Calculated properties

1. Fe8 Zn1 Zr3 (space group #160), ferromagnetic: GGA-PBEsol computed electronic band gap 0.00 eV